Relaxed structures from a DFT study of interstitial C near the interface of SiO2 on 4H-SiC(11-20)

They can include metastable forms and reference structures, such as a clean host or a free molecule. Learned potentials proposed many of the starting structures, and made any amorphous part.

A periodic cell (C161H8O114Si212, charge -2), relaxed in HSE06:
495
Lattice="10.6618 10.0772 0 -10.6618 10.0772 0 0.455 0.5969 26.1351" pbc="T T T"
C -6.103 7.032 0.643
Si -4.307 7.562 0.636
Si 6.3 7.734 0.65
C -4.242 9.486 0.598
Si -7.891 10.226 0.631
C -7.903 12.148 0.563
C 2.821 12.132 0.583
C -2.57 12.195 0.552
Si 0.931 2.638 0.732
C -4.339 4.374 0.665
Si 4.56 5.187 0.746
C 4.53 7.073 0.68
C -0.639 7.179 0.729
C 6.337 9.645 0.743
Si 2.794 10.203 0.66
Si -2.551 10.276 0.724
Si 6.461 12.435 0.694
Si 4.595 15.196 0.696
C 0.922 4.525 0.806
Si -0.775 5.285 0.786
C -9.606 9.508 0.78
C 1.071 9.48 0.771
Si 1.015 12.687 0.771
Si -4.344 12.807 0.783
C 0.921 14.583 0.792
C -4.341 14.677 0.846
Si -0.745 15.422 0.82
C -0.601 17.276 0.783
Si 1.146 7.63 0.906
Si 8.11 10.254 0.896
C 8.158 12.021 0.917
Si 1.172 17.739 0.909
Si -5.221 10.197 2.146
Si -3.434 5.096 2.225
C -3.413 7.023 2.198
C 7.25 7.133 2.219
Si -6.936 7.681 2.237
Si -1.639 7.719 2.223
C -6.996 9.595 2.196
C -1.663 9.622 2.236
C 3.654 9.59 2.24
Si 0.111 10.219 2.236
Si -7 12.726 2.173
Si 3.708 12.715 2.189
Si -1.653 12.797 2.153
C 3.692 14.6 2.237
Si 0.119 0.147 2.271
C 0.139 2.026 2.291
Si -1.643 2.652 2.27
C 3.67 4.534 2.256
C -1.643 4.569 2.294
Si 1.894 5.138 2.303
Si 3.7 7.696 2.269
Si 5.44 10.202 2.282
C -5.223 12.094 2.253
C 0.108 12.108 2.268
C 5.436 12.069 2.273
C -1.648 14.689 2.296
Si 1.918 15.214 2.288
Si -3.427 15.318 2.32
Si -1.609 17.819 2.282
C 1.967 7.008 2.39
C 9.044 9.583 2.352
C 1.989 17.086 2.383
Si -4.285 7.682 3.743
C -4.31 9.58 3.713
C -2.54 12.142 3.728
Si 1.018 2.653 3.803
C -4.318 4.531 3.787
C 1.008 4.538 3.835
Si -0.768 5.185 3.81
Si 4.569 5.182 3.79
C -6.053 7.069 3.773
C -0.758 7.09 3.785
C 4.605 7.081 3.79
Si 1.021 7.697 3.832
Si 6.376 7.723 3.785
C -9.622 9.582 3.797
C 1.012 9.588 3.781
C 6.352 9.594 3.82
Si -7.858 10.22 3.756
Si -2.545 10.244 3.758
Si 2.785 10.225 3.771
Si 8.131 10.25 3.828
C -7.862 12.114 3.752
C 2.782 12.115 3.751
Si -4.323 12.743 3.776
Si 1.008 12.733 3.798
Si 6.352 12.715 3.78
C -4.319 14.637 3.823
C 1.019 14.613 3.824
Si 4.579 15.242 3.771
Si -0.748 15.265 3.826
C -0.738 17.151 3.821
Si 1.04 17.771 3.837
C 8.136 12.136 3.861
C 0.132 2.037 5.347
C 3.684 4.554 5.328
Si -3.42 5.178 5.311
Si 1.907 5.183 5.343
C -3.412 7.078 5.302
C 7.257 7.081 5.327
Si -6.959 7.699 5.305
Si -1.645 7.711 5.312
Si 3.694 7.707 5.316
C -6.967 9.589 5.299
C -1.658 9.604 5.305
C 3.679 9.595 5.316
Si -10.526 10.223 5.33
Si -5.195 10.217 5.276
Si 0.122 10.226 5.315
Si 5.458 10.228 5.331
C -5.196 12.115 5.316
C 0.119 12.116 5.333
C 5.453 12.117 5.335
Si -6.975 12.74 5.292
Si -1.653 12.748 5.296
Si 3.681 12.738 5.296
C -1.646 14.631 5.346
C 3.689 14.629 5.319
Si -3.42 15.266 5.342
Si 1.917 15.257 5.34
Si -1.632 17.788 5.34
Si -1.647 2.671 5.358
C -1.644 4.561 5.351
C 1.917 7.08 5.357
C 9.022 9.595 5.357
C 1.928 17.151 5.36
C -6.074 7.081 6.843
Si -4.301 7.706 6.834
C -4.31 9.596 6.829
Si -7.858 10.225 6.838
Si -2.538 10.231 6.84
Si 2.791 10.23 6.847
C -7.862 12.121 6.838
C -2.538 12.124 6.844
C 2.789 12.123 6.843
Si 4.581 15.263 6.85
Si 1.022 2.668 6.868
C -4.307 4.559 6.859
C 1.023 4.559 6.881
Si -0.753 5.196 6.866
Si 4.579 5.19 6.856
C -0.749 7.093 6.856
C 4.586 7.085 6.851
Si 1.026 7.712 6.872
Si 6.361 7.712 6.853
C -9.633 9.595 6.867
C 1.014 9.601 6.859
C 6.351 9.6 6.87
Si 8.13 10.233 6.874
C 8.124 12.125 6.894
Si -4.313 12.745 6.853
Si 1.014 12.746 6.865
Si 6.347 12.746 6.862
C -4.309 14.634 6.873
C 1.024 14.633 6.877
Si -0.749 15.267 6.868
C -0.741 17.16 6.874
Si 1.034 17.784 6.876
C 0.129 2.051 8.413
Si -1.648 2.677 8.409
C -1.638 4.567 8.401
C 3.692 4.561 8.395
Si -3.414 5.194 8.388
Si 1.917 5.195 8.404
C -3.409 7.09 8.376
C 1.921 7.091 8.403
C 7.255 7.089 8.389
Si -6.961 7.708 8.374
Si -1.636 7.717 8.385
Si 3.696 7.713 8.378
C -6.972 9.598 8.379
C -1.649 9.606 8.382
C 3.682 9.602 8.388
C 9.02 9.602 8.406
Si -5.199 10.23 8.37
Si 0.126 10.237 8.392
Si 5.459 10.234 8.394
C -5.201 12.125 8.393
C 0.124 12.13 8.411
C 5.454 12.128 8.405
Si -6.978 12.748 8.373
Si 3.679 12.749 8.378
Si -1.649 12.753 8.385
C -1.639 14.64 8.399
C 3.693 14.638 8.393
Si -3.413 15.272 8.397
Si 1.919 15.269 8.405
C 1.926 17.164 8.407
Si -1.632 17.792 8.398
Si 0.133 20.311 8.397
Si 1.017 2.68 9.946
C -4.299 4.567 9.932
C 1.032 4.569 9.945
Si -0.743 5.201 9.923
Si 4.588 5.195 9.925
C -6.065 7.087 9.901
C -0.736 7.097 9.92
C 4.596 7.089 9.903
Si -4.292 7.717 9.908
Si 1.034 7.722 9.93
Si 6.37 7.719 9.918
C -9.643 9.609 9.934
C -4.313 9.607 9.912
C 1.012 9.614 9.934
C 6.347 9.609 9.931
Si -7.867 10.231 9.914
Si -2.539 10.238 9.914
Si 2.79 10.235 9.92
Si 8.124 10.238 9.929
C -7.871 12.125 9.902
C -2.541 12.132 9.925
C 2.786 12.127 9.91
C 8.118 12.133 9.942
Si -4.316 12.755 9.933
Si 6.343 12.756 9.941
C -4.299 14.643 9.936
C 1.033 14.644 9.947
Si -0.741 15.275 9.924
Si 4.588 15.27 9.926
C -0.733 17.169 9.929
Si 1.038 17.795 9.935
Si 1.013 12.757 9.952
C -3.378 7.1 11.437
C 7.286 7.099 11.445
Si -6.952 7.705 11.428
Si 3.708 7.709 11.427
C -1.653 9.617 11.45
Si -5.217 10.245 11.444
Si -6.989 12.752 11.427
Si 3.668 12.753 11.438
C 0.113 2.074 11.501
Si -1.658 2.686 11.466
C -1.624 4.575 11.455
C 3.701 4.558 11.459
Si -3.402 5.202 11.46
Si 1.935 5.207 11.473
C 1.935 7.101 11.458
Si -1.607 7.73 11.454
C -6.979 9.597 11.452
C 3.679 9.6 11.457
C 9.011 9.616 11.459
Si 5.443 10.248 11.457
Si 0.121 10.254 11.472
C -5.215 12.138 11.474
C 5.443 12.14 11.485
C 0.112 12.153 11.514
Si -1.658 12.762 11.46
C -1.624 14.65 11.456
C 3.701 14.635 11.466
Si -3.4 15.28 11.462
Si 1.935 15.28 11.479
C 1.936 17.173 11.464
Si -1.605 17.807 11.46
Si 0.124 20.329 11.467
C -6.009 7.035 12.901
C 4.656 7.034 12.896
Si -4.275 7.738 12.946
C -7.923 12.111 12.903
C 2.737 12.114 12.92
Si 1.021 2.724 13.037
C -4.28 4.571 13.014
C 1.087 4.622 13.042
Si -0.706 5.231 12.964
Si 4.602 5.158 13.001
C -0.7 7.113 12.995
Si 1.08 7.744 13.006
Si 6.388 7.74 12.952
C -4.356 9.629 12.974
C 1.002 9.621 13.004
C 6.306 9.63 12.986
Si -7.895 10.231 12.981
Si -2.577 10.224 12.979
Si 2.768 10.234 12.988
Si 8.084 10.228 12.985
C -2.578 12.122 12.989
C 8.082 12.123 12.992
Si -4.33 12.764 13.028
Si 6.33 12.766 13.037
C -4.279 14.647 13.013
Si 4.601 15.234 13.014
Si -0.705 15.307 12.965
C -0.701 17.189 13.001
Si 1.081 17.819 13.013
C 1.004 19.693 12.996
Si 1.019 12.801 13.064
C 1.087 14.699 13.053
Si -1.676 2.736 14.427
Si -6.798 7.69 14.399
Si 3.867 7.689 14.391
Si -7.092 12.677 14.425
Si 3.575 12.683 14.443
Si -1.685 12.812 14.432
C 0.07 2.048 14.545
C -1.62 4.615 14.466
Si -3.371 5.304 14.489
C -3.394 7.166 14.489
C 2.085 7.214 14.524
C 7.266 7.167 14.5
Si -1.635 7.7 14.518
C -6.948 9.531 14.479
C 3.719 9.53 14.479
C -1.671 9.557 14.457
C 8.991 9.561 14.458
Si 0.036 10.22 14.502
Si 10.698 10.23 14.482
C -1.621 14.692 14.468
Si -3.37 15.384 14.487
C 2.08 17.293 14.542
Si -1.637 17.784 14.519
C 3.73 4.501 14.584
Si 1.999 5.333 14.588
Si -5.22 10.231 14.555
Si 5.447 10.232 14.571
C -5.305 12.127 14.55
C 0.058 12.118 14.589
C 5.361 12.129 14.566
C 3.733 14.581 14.605
Si 2.002 15.41 14.604
H -2.164 9.933 15.361
H 8.51 9.94 15.367
H -7.777 12.161 15.624
H 2.882 12.163 15.637
O -5.889 7.289 15.729
O 4.767 7.279 15.726
O -4.218 5.015 15.846
O 0.97 5.08 15.815
O -0.959 6.922 15.839
O -7.597 9.488 15.79
O -4.451 9.49 15.799
O 0.565 9.469 15.848
O 3.061 9.487 15.784
O 6.203 9.481 15.82
O -5.182 12.771 15.848
O -4.22 15.086 15.845
O 0.961 15.144 15.822
O -0.96 17.007 15.84
O 0.569 19.578 15.835
O 0.373 2.465 15.908
Si -0.64 5.313 15.905
O 8.494 12.404 15.947
O 5.487 12.771 15.861
Si -0.643 15.402 15.902
Si -4.355 7.847 15.957
Si 6.3 7.84 15.973
Si 1.79 8.416 15.951
O -2.211 12.428 15.952
O 0.327 12.52 15.975
Si -5.662 14.36 15.981
Si 5.007 14.36 16.026
Si 1.778 18.512 15.964
Si -0.919 2.794 16.907
Si -0.984 12.902 16.929
O -1.034 4.41 17.194
O -1.067 14.519 17.201
O 1.675 7.635 17.344
O 4.398 4.621 17.422
O 6.934 7.537 17.435
O -3.689 7.579 17.41
O 1.594 17.767 17.368
O 4.416 14.694 17.462
O -0.796 2.008 18.262
O -0.996 12.181 18.334
Si 1.701 7.856 18.943
Si 7.134 8.186 18.926
Si -3.546 8.336 18.854
O -2.088 9.068 18.919
O 8.559 8.952 19.002
O -4.905 9.22 18.954
Si -6.087 14.442 19.001
Si 1.648 17.967 18.972
O 5.811 9.093 19.144
Si 4.667 14.442 19.059
O -7.434 8.141 19.219
O 3.26 8.14 19.244
O 0.58 8.972 19.29
O 4.164 12.938 19.321
O -6.667 13.005 19.343
O -4.529 14.474 19.4
O 0.547 19.083 19.394
O -6.967 10.54 19.533
O 6.176 14.645 19.454
O 7.802 12.858 19.642
O 3.707 10.513 19.683
Si -1.355 2.266 19.777
O 3.764 5.464 19.829
O 1.38 6.535 19.825
Si -6.294 9.128 19.78
O 3.656 15.43 19.84
O 1.335 16.631 19.833
Si 4.379 9.098 19.888
Si -1.316 12.276 19.913
Si -0.852 9.307 19.968
Si 9.757 9.363 20.043
O 7.165 7.131 20.138
O 1.725 1.996 20.245
O -3.601 7.495 20.194
Si -7.353 11.886 20.246
O -2.855 12.64 20.182
Si 3.421 11.939 20.303
O 1.834 12.231 20.285
O 9.559 10.9 20.443
O -0.389 3.343 20.506
O -0.931 10.832 20.47
O -0.433 13.376 20.679
Si -3.766 13.862 20.694
Si 7.118 13.926 20.737
Si 2.474 5.77 20.754
Si 2.435 15.873 20.769
O -2.824 5.286 21.085
Si 0.998 3.04 21.236
O 1.837 4.421 21.329
O -0.94 8.487 21.347
O -6.071 8.772 21.342
Si 1.031 13.167 21.315
O 4.587 8.704 21.441
O -2.923 15.046 21.382
Si -3.55 6.605 21.528
O 1.717 14.613 21.472
O -1.02 18.701 21.464
O 5.737 13.641 21.64
Si -3.51 16.532 21.605
O -6.902 11.877 21.79
O -4.826 13.369 21.783
O 3.86 11.942 21.856
O 2.997 6.672 21.997
O 8.125 13.228 21.973
O 2.983 16.837 21.953
O -5.054 6.489 22.118
O 5.626 6.403 22.152
Si -6.288 7.498 22.328
Si 4.385 7.411 22.39
Si 5.14 12.552 22.634
O 0.998 2.377 22.727
O -2.666 7.237 22.726
Si -5.648 12.323 22.678
O -2.642 17.273 22.736
Si -1.663 8.474 22.789
O 0.982 12.439 22.771
Si -1.746 18.613 22.902
O -4.747 11.046 23.009
O 6.193 11.41 22.998
O -2.565 9.763 23.105
O 7.978 9.759 23.347
Si -2.045 3.614 23.403
O -0.503 4.16 23.588
O 4.374 7.89 23.927
O -6.308 7.981 23.868
O -0.525 8.325 23.941
Si -3.453 10.808 23.941
Si 0.812 3.323 24.041
O -2.611 12.186 23.983
O -6.137 13 24.046
O -0.575 18.403 24.013
O -3.04 4.76 24.075
Si 7.387 11.117 24.069
O 4.618 13.126 24.059
O -0.627 13.887 24.097
O 8.535 12.259 24.166
Si 0.837 13.218 24.176
O 2.241 4.1 24.292
O 2.207 14.083 24.352
O -3.078 14.693 24.471
Si -2.025 13.443 24.8
Si 3.603 3.684 25.116
Si 3.62 13.759 25.126
Si -2.866 5.671 25.411
Si -6.709 8.343 25.377
Si 3.929 8.31 25.408
Si -0.366 8.963 25.41
O -4.162 10.458 25.383
H 5.429 11.25 25.449
O 0.617 2.677 25.52
O -3.188 7.316 25.492
O 7.41 7.445 25.498
O 3.855 9.948 25.515
O -6.792 9.978 25.516
O -1.498 10.118 25.543
Si -0.4 19.054 25.475
O 4.313 5.087 25.565
O 0.969 9.925 25.561
O 0.751 12.511 25.636
O 4.211 15.208 25.552
Si -2.919 15.913 25.554
O 0.903 20.067 25.591
O -1.274 5.539 25.674
O 2.445 7.707 25.722
O 9.051 9.995 25.71
C 6.467 11.3 25.748
H -4.648 12.977 25.741
O -1.313 15.739 25.734
O 2.461 17.83 25.715
H 1.895 5.514 26.064
H 1.896 15.586 26.057
